formula	method	shortest bond from adsorbate Al to surface Ru [Å]	shortest bond from adsorbate Al to surface Al [Å]	shortest bond from adsorbate H to surface Ru [Å]	longest Al-H bond length within the adsorbate [Å]
adsorbed AlH2 on Al/Ru-terminated RuAl(110)	rev-vdW-DF2	2.44	2.88	1.67	1.97